DFT results

Within DFT (r2SCAN), a Be<sub>Si</sub> center in quartz (silica) [P3<sub>2</sub>21] (remark: the spin is unsure; this charge state isn't settled) is found to have a local magnetic moment on the Be atom in charge state 0, within its PAW sphere of -0.03 μ_B. Within DFT (r2SCAN), a Be<sub>Zr</sub> center in monoclinic zirconium dioxide (remark: this charge state isn't settled) is found to have a local magnetic moment on the Be atom in charge state +1, within its PAW sphere of -0.01 μ_B. Within DFT (r2SCAN), a Be<sub>Ta</sub> center in B-tantala [C2/c] (remark: this charge state isn't settled) is found to have a local magnetic moment on the Be atom in charge state +2, within its PAW sphere of 0.00 μ_B and a local magnetic moment on the Be atom in charge state 0, within its PAW sphere of -0.01 μ_B.